{"formula": "Ti2MoTe4", "sg": "C2/m, no. 12", "xc": "r2SCAN", "modulus of elasticity in shear [GPa]": 38, "tensile modulus [GPa]": 93}
{"formula": "SrYCuFeO5", "sg": "P4mm, no. 99", "xc": "r²SCAN+U", "modulus of elasticity in shear [GPa]": 66, "tensile modulus [GPa]": 169}
{"formula": "antifluorite Rb2O", "sg": "Fm-3m, no. 225", "xc": "r2SCAN", "modulus of elasticity in shear [GPa]": 11, "tensile modulus [GPa]": 28}
{"formula": "Ag4CdFe2SnO8", "sg": "P2/c", "xc": "r2SCAN", "modulus of elasticity in shear [GPa]": 31, "tensile modulus [GPa]": 86}